formula	system	theory	Sn-Cl distance (bond that the reaction breaks) [Å]	Sn-Cl Mayer bond order (bond that the reaction breaks)	Sn-Si distance (bond that the reaction forms) [Å]	Sn-Si Mayer bond order (bond that the reaction forms)	Si-Cl distance (bond that the reaction forms) [Å]	Si-Cl Mayer bond order (bond that the reaction forms)
gas-phase pre-insertion complex of SnCl2 and SiCl2 leading to Sn(SiCl3)Cl	spin singlet	ωB97X-D3(BJ)	2.61	0.49	3.42	0.02	2.30	0.72